Calculated properties

Within SevenNet-l3i5+D3(BJ) (machine-learned potential), ordered GaTe<sub>0.5</sub>Se<sub>0.25</sub>S<sub>0.25</sub> (P3m1) is found to have a bulk modulus K of 27 GPa.